formula; space group; case; method; remark; result
VMo2 (010); #63; 6.5 Å film; PET-OMAD-S (machine-learned potential); -; surface energy 3.05 J/m2
ordered In0.875Al0.125P0.125As0.875; #25; -; HISS; -; "theoretical widest gap near the Fermi level 1.066 eV; theoretical gap between filled and empty levels 1.066 eV"
HfAuIn (11-20); #187; 4.7 Å film; BEEF-vdW; doubtful; density of states within about 0.2 eV of the Fermi level 1.095 states/eV per atom
TaIr5Al4; #123; Ti atom occupying a Ta lattice site (Ti_{Ta}), 1 in 4; HISS; doubtful; density of states within about 0.4 eV of the Fermi level 0.148 states/eV per atom
Sc5AsSe4; #71; neutral As-on-Se antisite defect (As_{Se}) (site 1 of 2), 30-atom cell; N12; -; density of states within about 0.4 eV of the Fermi level 0.568 states/eV per atom
MgZn3O4; Cmcm; Cu substituting for Mg, 1 in 4; r²SCAN; -; "lattice constant a 7.820 Å; lattice constant b 7.834 Å; lattice constant c 6.448 Å; mean distance from the doped site to its 4 nearest neighbours 1.984 Å; change in volume per atom 0.045 %"
ZnPS3; #148; -; r²SCAN+D3(BJ); -; volume 19.6 Å³/atom
Na3AlAs2; #72; Sn atom occupying an As lattice site (Sn_{As}), 1 in 16; r²SCAN+rVV10; doubtful: it includes the strain energy of another functional's geometry; substitution energy 2.15 eV
Zr4CuC2N (11-20); #166; 6.6 Å film; SOGGA; doubtful: it includes the strain energy of another functional's geometry; surface energy 2.67 J/m2
MoNiP; #62; -; PBEsol; -; "density of states within about 0.4 eV of the Fermi level 0.753 states/eV per atom; shear modulus (Hill average) 84.94 GPa; Young's modulus (Hill average) 230.0 GPa; Poisson's ratio (Hill average) 0.354; longitudinal speed of sound in a polycrystal 6.622 km/s; transverse speed of sound in a polycrystal 3.150 km/s"
Sc3Ni4Ge2Si2; Immm; neutral Ge-on-Si antisite, 33-atom cell; HSE06; -; density of states within about 0.4 eV of the Fermi level 0.312 states/eV per atom
SrAs (11-20); #187; 12.0 Å film; HSE06; -; theoretical band gap 0.25 eV
FeGa2Al6; -; (10-10) surface slab, about 12 Å thick (on the ordered crystal's own axes), with Tl for the outermost Al; SOGGA; -; net magnetic moment 0.04 μB/atom
ordered Sn0.5Ge0.5Te (010); #8; 4.3 Å film; r²SCAN; -; theoretical smallest direct gap 1.054 eV
AuHS; #39; isolated sheet, 3 layers; HSE06+D3; -; electron affinity 2.43 eV
Cu2CdGeSTe3 (010); #8; 8.4 Å film; HSE06; -; "mean distance to the nearest neighbour 2.413 Å; distance between the film's outermost nuclei 8.573 Å; shortest distance between two atoms 2.176 Å"